C18H10F12I2N2 in P-1, #2 by r2SCAN + SOC → valence spin splitting 0.00 meV, valence spin splitting coefficient α 0.00 eV Å, conduction spin splitting 0.00 meV, conduction spin splitting coefficient α 0.00 eV Å
TaNbFe in I4mm, #107 by DFT-r2SCAN → resistivity times mean free path along worst axis 18.9 ×10⁻¹⁶ Ω m², spin polarisation of current -15 %
Cs2TlRuI6 in R-3, #148 by DFT-HSE06 → calculated band gap 1.72 eV
Pd4AuGa in Cmmm, #65 by DFT-r2SCAN → permittivity at 633 nm (ε1) -9.3, permittivity at 633 nm (ε2) 15
Cs4UNp3Se8 in R-3m, #166 by r2SCAN+rVV10 → electrons per atom (filled shells, Cs 5p) 6.0, band centre from the Fermi level (filled shells, Cs 5p) -10.17 eV, electrons per atom (filled shells, U 6d) 2.0, electrons per atom (filled shells, U 5f) 3.1, band centre from the Fermi level (filled shells, U 5f) -0.63 eV, electrons per atom (filled shells, Np 6d) 1.9
GdYS3 in Pnma, #62 by DFT-r2SCAN → largest spin moment within a sphere 6.97 μB, best other order less best altermagnet -0.1 meV per magnetic atom
LaCu3Fe4O12 in Im-3, #204 by r2SCAN + SOC → orbital moments (spins along a, Fe) 0.015 μB
RbPaNpO6 in Imma, #74 by DFT-r2SCAN → net moment 0.00 μB/atom